Hf₄NiRu₃ in Pmmm, orthorhombic
functional: DFT-r2SCAN
plasma energy ħω_p: 3.30 eV
Fermi velocity vF (rms): 4.73 ×10⁵ m/s
ρ0λ product: 23.5 ×10⁻¹⁶ Ω m²
lowest free-carrier plasma energy: 2.56 eV
largest principal value of ωp: 3.78 eV
ρλ along the most favorable axis: 18.6 ×10⁻¹⁶ Ω m²